crystal; method; remark; calculated slab band gap [eV]
a-SiO₂/largely crystalline HfO₂ with a layer of (Zr,Dy)Ox, Zr:Dy = 75:25; r2SCAN with HSE06's opening; "a learned potential made the glass; 4f levels left out"; 5.136
a-SiO₂/largely crystalline HfO₂ with a layer of (Li,Na)Ox, Li:Na = 75:25; r2SCAN with HSE06's opening; a learned potential made the glass; 4.939
amorphous SiO₂/largely crystalline HfO₂ with an oxide layer of 3.6×10¹⁴ cations/cm², of which 50% are Mg and 50% are Tm; r2SCAN with HSE06's opening; "a learned potential made the glass; this method failed its lab check; 4f levels left out"; 4.978
amorphous-SiO₂/mostly crystalline HfO₂ interface with an oxide layer of Ce at a dose of 3.6×10¹⁴ cations per cm²; r2SCAN with HSE06's opening; "a learned potential made the glass; this method failed its lab check"; 2.695
a-SiO₂/largely crystalline HfO₂ with a layer of (Ti,Bi)Ox, Ti:Bi = 75:25; r2SCAN with HSE06's opening; a learned potential made the glass; 4.276
a-SiO₂/largely crystalline HfO₂ with a layer of (Sm,Ti)Ox, Sm:Ti = 75:25; r2SCAN with HSE06's opening; "a learned potential made the glass; 4f levels left out"; 4.574
a-SiO₂/largely crystalline HfO₂ with a layer of (Dy,Gd)Ox, Dy:Gd = 50:50; r2SCAN with HSE06's opening; "a learned potential made the glass; 4f levels left out"; 4.994
a-SiO₂/largely crystalline HfO₂ with a layer of (Pm,Mg)Ox, Pm:Mg = 75:25; r2SCAN with HSE06's opening; "a learned potential made the glass; 4f levels left out"; 4.930